Q: What does DFT (PBE) give for Nb1 O6 Pb1 Sr2 (space group P4/mmm, tetragonal)?
A: The density of states within about 0.2 eV of the Fermi level is 0.059 states/eV per atom.

Task: estimate the DFT (PBEsol) result for NbTiN2 (space group P4/mmm).
Answer: density of states within about 0.2 eV of the Fermi level 0.441 states/eV per atom and mean Fermi velocity 8.042 10⁵ m/s

Q: What does DFT (PBEsol) give for O6 Pb2 Re1 Zn1 (space group Fm-3m, cubic) (on the lattice of Ba2ZnReO6)?
A: The density of states within about 0.2 eV of the Fermi level is 0.393 states/eV per atom and the largest spin moment on one atom is 0.000 μB.

Task: estimate the DFT (PBE) result for Co1 Rh1 (space group P-6m2, hexagonal) (+2% biaxial strain in the (0001) plane).
Answer: density of states within about 0.2 eV of the Fermi level 1.185 states/eV per atom, mean Fermi velocity 3.362 10⁵ m/s, spin polarisation near the Fermi level -6.65 % and largest spin moment on one atom 1.926 μB

Task: estimate the WC result for dinickel germanide (space group P6_3/mmc, hexagonal) (+2% biaxial strain in the (0001) plane).
Answer: density of states within about 0.2 eV of the Fermi level 0.627 states/eV per atom, energy relative to the unstrained cell 10.89 meV/atom and mean in-plane stress, positive in tension 7.563 GPa

Q: What does r2SCAN meta-GGA give for Hf1 N5 Ti2 V2 (space group R-3m, rhombohedral) (+1.6% uniaxial strain along [0001], other dimensions held)?
A: The density of states within about 0.2 eV of the Fermi level is 0.502 states/eV per atom, the energy relative to the unstrained cell is 3.564 meV/atom and the uniaxial stress, positive in tension is 7.667 GPa.

Q: What does r2SCAN meta-GGA give for Cu2 Ga1 Sr1 (space group R-3m, rhombohedral)?
A: The density of states within about 0.2 eV of the Fermi level is 0.438 states/eV per atom and the mean Fermi velocity is 6.686 10⁵ m/s.

Q: What does DFT (PBE) give for ZrTiSiGe (space group Pm)?
A: The density of states within about 0.2 eV of the Fermi level is 0.274 states/eV per atom.

Q: What does optB88-vdW give for ordered Zr0.5Ti0.5C (space group Pmmn, orthorhombic)?
A: The density of states within about 0.2 eV of the Fermi level is 0.149 states/eV per atom.

Task: estimate the r2SCAN+rVV10 result for CoNi2Si6 (space group Immm) (+1% uniaxial strain along [010]).
Answer: density of states within about 0.2 eV of the Fermi level 0.126 states/eV per atom

Q: What does DFT (PBEsol) give for In1 Pd1 (space group Pm-3m, cubic) (-2% uniaxial strain along [110])?
A: The density of states within about 0.2 eV of the Fermi level is 0.344 states/eV per atom, the mean Fermi velocity is 10.50 10⁵ m/s, the energy relative to the unstrained cell is 2.715 meV/atom and the uniaxial stress, positive in tension is -2.037 GPa.

Q: What does DFT (PBE) give for Al2 C3 Ta5 (space group R-3m, rhombohedral) (at 4 GPa)?
A: The density of states within about 0.2 eV of the Fermi level is 0.187 states/eV per atom.

Q: What does DFT (PBE) give for NiFe (space group R-3m)?
A: The density of states within about 0.2 eV of the Fermi level is 0.901 states/eV per atom, the mean Fermi velocity is 3.457 10⁵ m/s, the spin polarisation near the Fermi level is -44.91 % and the largest spin moment on one atom is 2.383 μB.
Measurements on Fe0.5Ni0.5 (alloy, Fm-3m) find an ordered moment of 2.54 μB (single crystal, for Fe, 300 K, disordered, neutron scattering).

Q: What does DFT (PBEsol) give for Co1 Ge1 Mn1 Si1 (space group P2_1, monoclinic) (+1% biaxial strain in the (001) plane)?
A: The density of states within about 0.2 eV of the Fermi level is 0.846 states/eV per atom, the spin polarisation near the Fermi level is -23.41 %, the largest spin moment on one atom is 1.408 μB, the energy relative to the unstrained cell is 1.888 meV/atom and the mean in-plane stress, positive in tension is 3.204 GPa.

Task: estimate the WC result for ordered Ca0.5Sr0.5Hg (space group Fm-3m, cubic).
Answer: density of states within about 0.2 eV of the Fermi level 0.603 states/eV per atom and mean Fermi velocity 6.692 10⁵ m/s

Task: estimate the DFT-LDA result for Ba2CoNbO6 (space group P4/mmm).
Answer: density of states within about 0.2 eV of the Fermi level 0.293 states/eV per atom and largest spin moment on one atom 2.343 μB

Task: estimate the DFT-LDA result for O1 S1 Sn1 (space group P4/nmm, tetragonal).
Answer: density of states within about 0.2 eV of the Fermi level 0.472 states/eV per atom

Q: What does PBE+D3(BJ) give for ordered TiS1.5Se0.5 (space group P3m1, trigonal) (on the lattice of Mo2S3Se)?
A: The density of states within about 0.2 eV of the Fermi level is 0.368 states/eV per atom.

Task: estimate the DFT (PBE) result for BFN (space group P4/mmm, tetragonal) (+3.6% shear strain between [100] and [001]).
Answer: density of states within about 0.2 eV of the Fermi level 0.247 states/eV per atom, spin polarisation near the Fermi level -49.46 %, largest spin moment on one atom 3.534 μB, energy relative to the unstrained cell 4.723 meV/atom and shear stress 3.074 GPa

Task: estimate the WC result for ordered Hf0.2Zr0.8N (space group I4/m, tetragonal).
Answer: density of states within about 0.2 eV of the Fermi level 0.346 states/eV per atom

Q: What does PW91 give for C1 Ge1 Si2 (space group Pm, monoclinic) (at 4.5 GPa)?
A: The density of states within about 0.2 eV of the Fermi level is 0.066 states/eV per atom.

Q: What does DFT (PBE) give for B2 silver monofluoride (-1% biaxial strain in the (001) plane) (remark: doubtful)?
A: The density of states within about 0.2 eV of the Fermi level is 0.116 states/eV per atom.

Q: What does DFT-LDA give for C1 Mg2 P1 Y1 (space group P4mm, tetragonal)?
A: The density of states within about 0.2 eV of the Fermi level is 0.094 states/eV per atom.

Q: What does DFT-LDA give for Co1 Fe2 Pd1 (space group R3m, rhombohedral)?
A: The density of states within about 0.2 eV of the Fermi level is 1.101 states/eV per atom, the mean Fermi velocity is 2.403 10⁵ m/s, the spin polarisation near the Fermi level is -61.94 % and the largest spin moment on one atom is 2.743 μB.